Simulation summary

crystal & space group & case & method & remark & result & lab value \\
\hline
SrTiO$_3$ with the perovskite structure & - & (001) film at +0.5% biaxial strain, space group Ima2, pseudocubic axes a ≤ b & DFT (LDA) & not checked against measurements; its symmetry isn't settled & length of lattice vector a 3.873 Å; lattice parameter b 3.873 Å; lattice constant c 3.837 Å; V$_f$.u. 57.55 Å3; average inter-octahedral bond angle at the shared anions 170.2 degrees & - \\
polar orthorhombic (Pca21) ZrO2 with Al on 6.25% of the cation sites and compensating vacancies on 1.56% of the O sites & - & (001) film at +1% biaxial strain, one quasi-random Zr30Al2O63 cell & DFT (LDA) & not checked against measurements & unit-cell dimension a 5.242 Å; lattice constant b 5.050 Å; c 4.987 Å & - \\
MoSi$_2$ (moly disilicide) & I4/mmm & C11b phase, constant hydrostatic P = 8 GPa & DFT-PBEsol & - & length of lattice vector a 3.153 Å; lattice constant c 7.748 Å & MoSi2 (C11b, I4/mmm) at ambient pressure: a = 3.2, c = 7.86 Å \\
polar orthorhombic (Pca21) ZrO2 with Sc on 6.25% of the cation sites and Mo on 3.12% of the cation sites & - & stress-free, one quasi-random Zr29Sc2MoO64 cell & DFT (LDA) & not checked against measurements & unit-cell dimension a 5.206 Å; lattice constant b 5.003 Å; c 5.023 Å & - \\